Computed values

O-terminated TiN(111) (1 ML of O on the sites of the next N layer, with H on one third of the O atoms), F atom (bonded to Ti of the surface; accepting an H bond from O) of reacted ClF3 (split into Cl (on Ti), 2 × F (on Ti) and HF (with H from the slab, with no bond to the surface)), adsorbate coverage of 1.08 per nm² by r2SCAN+rVV10 (remark: an idealized termination; other products may be lower) -> adsorbate–substrate bond distance d(F–Ti) 1.79 Å, H···A hydrogen-bond length (accepted from O) 1.80 Å, height h above the top non-H atom of the adsorbate-free slab 2.0 Å